Calculated properties

HSEsol run on triclinic VHgO3 [No. 2] finished: computed direct band gap = 3.09 eV, crystal density = 6.53 g/cm3, formation energy with respect to competing phases = -31 meV/atom
HSE run on orthorhombic AlCdAuLi3As3 [No. 20] finished: computed direct band gap = 0.77 eV, crystal density = 5.74 g/cm3, formation energy with respect to competing phases = 33 meV/atom
HSE run on tetragonal In2GeS [No. 122] finished: computed direct band gap = 0.59 eV, crystal density = 4.98 g/cm3, formation energy with respect to competing phases = 37 meV/atom
HSE run on trigonal CdMg2Cu2Te4 [No. 164] finished: computed direct band gap = 1.58 eV
HSE run on cubic TaBiRb2O6 [No. 225] finished: computed direct band gap = 2.00 eV, crystal density = 7.91 g/cm3, formation energy with respect to competing phases = 87 meV/atom
HSE run on tetragonal SnGa2CdP4 [No. 121] finished: computed direct band gap = 1.70 eV
HSE run on trigonal ZrPdS2 [No. 156] finished: computed direct band gap = 1.13 eV
HSE run on orthorhombic InI3 [No. 70] finished: computed direct band gap = 2.48 eV